DFT results

Within r²SCAN+rVV10, the band of the N-H stretch of NH bonded to Mo and N (mixed with the antisymmetric N-H stretch of hydrogen-bonded NH2 bonded to N; one mode per cell) at the reacting site after the step N-MoF5* + N2H4 → N-MoF4(NHNH2)* + HF (earlier: MoF6 binds at N-H and loses F as HF; one surface proton had also moved) on β-Si3N4(0001) with 6.0 NH2 and 6.0 NH per nm² (1.5 nm² cell) (remark: such values missed their lab check in r2SCAN+rVV10; the product may have lower forms; rough for a hydrogen-bonded group) is found to have an anharmonic wavenumber estimated from a Morse potential of 3336 cm-1.